compound	symmetry	functional	low-frequency dielectric constant
BaSc2F8	C2/m	r2SCAN	12.0
PbPdF4	I4/mcm, #140	r2SCAN	12.7
AgAlGeTe4	I-4, #82	r²SCAN and r²SCAN+rVV10	12.2
GaSeS	P1	r²SCAN and r²SCAN+rVV10	10.4
InPSe2S2	C2, #5	r²SCAN and r²SCAN+rVV10	9.3
SrAg2F8	I422, #97	r2SCAN	4.9
DyCuOSe	P4/nmm	r2SCAN	18.3
CaB3O3(OH)5·H2O	P-1, #2	r²SCAN and r²SCAN+rVV10	4.9